| formula | symmetry | case | functional | remark | result |
|---|---|---|---|---|---|
| gas-phase reaction Zr(tBu)(NMe2)3 → ZrH(NMe2)3 + Me2C=CH2 | - | - | PBE0-D3(BJ) | not checked against measurements | ΔH_rxn at 298 K 98.4 kJ mol⁻¹; entropy of reaction at 298 K and 1 bar 179 J/(mol K) |
| alpha-quartz SiO2 | P3221 | S on O's site next to a vacancy of O, net spin 1 μB at charge -1 and 0 μB at charge -2, in a metastable form at charge -2 | HISS | the same atoms are lower as another defect; such values missed their lab check | vertical optical ionization energy, electron to the conduction band, initial charge state -2 2.42 eV; photon energy of vertical emission on hole capture at charge -2, if radiative 6.55 eV |
| gas-phase dissociation SeH(OEt)⁻ → SeH⁻ + OEt | - | - | ωB97M-V//ωB97X-D3(BJ) | not checked against measurements; a structure keeps a stray imaginary mode | energy of dissociation at 0 K 0.56 eV |
| Rh(acac)(CO)2 adsorbed on Rh(111) | - | acac: acetylacetonate | detailed balance with unit sticking on r²SCAN+rVV10//rev-vdW-DF2 | the same calculation in rev-vdW-DF2 missed its lab check on binding energies; the slab's lower magnetic state isn't used | log10 of the desorption rate constant in s⁻¹ at 200 °C -22.5; log10 of the desorption rate constant in s⁻¹ at 300 °C -15.2; log10 of the desorption rate constant in s⁻¹ at 400 °C -10.1 |
| isolated neutral Mo–Tl diatomic system | - | lowest state identified, atoms colliding head-on, vs. initial relative kinetic energy | scalar-relativistic LDA | not checked against measurements | closest-approach distance at 300 eV 0.984 Å; closest-approach distance at 1000 eV 0.741 Å; closest-approach distance at 3000 eV 0.541 Å |
| a-TiO2 (4.1 OH/nm²) | - | reaction O-[C6H11]* + MoO2Cl2 → O-MoOCl2(O[C6H11])* at a full inhibitor layer of 3-hexyne (bound by hexyne + H* → C6H11*; 2.7 per nm²), less one molecule per cell,, 1.46 nm² periodic slab model | rev-vdW-DF2//r²SCAN+rVV10 | not checked against measurements; its electronic state is in doubt; one patch of a glass that a learned potential made | E_TS relative to the separated reactants 0.86 eV; activation barrier from the adsorbed state 1.59 eV |
| β-Ga2O3 | C2/m, monoclinic | Li on the Ga site (Li_Ga), 4-fold O-coordinated Ga site, mean distance 1.84 Å, total magnetic moment 3 μB for q = +1 and 2 μB for q = 0, metastable configuration for q = 0 | HSE06 | the spin is unsure; the host also self-traps holes; such energies were too low in their lab check | vertical absorption energy for exciting a valence band electron to the defect at charge +1 2.14 eV |
| layer of adsorbed SiF on silicon-terminated NbSi2 (10-12) | - | periodic surface cell of 1.53 square nanometres | r²SCAN+rVV10//rev-vdW-DF2 | not checked against measurements; the surface itself rearranges; at best metastable in rev-vdW-DF2 | integral formation energy per adsorbate at 11.7 nm⁻² coverage, vs. HF(g), SiH4(g) and H2(g) -1.31 eV; integral formation energy per adsorbate at 13.0 nm⁻² coverage, vs. HF(g), SiH4(g) and H2(g) -1.23 eV |